Formula; Case; observed; Method; Calculated band gap [eV]
body-centered cubic columbium; (110) in-plane biaxial strain of +0.8%; unstrained Nb (Im-3m): band gap = 0 eV (a metal, no gap); HSE06; 0.00